## CoPdNi2 (R3m), (11-20) surface, 7.7 Å film
GGA-PBEsol results
density of states within about 0.2 eV of the Fermi energy: 1.426 states/eV per atom
spin polarization near EF: -72.73 %
max. atomic spin moment ms: 1.981 μ_B

## Cs4RuO4 (I4/m)
MACE-MPA-0 (machine-learned potential) results
remark: not the ground state
minimum optical phonon frequency ω_min at the Γ point (imaginary modes negative): 16.31 cm^-1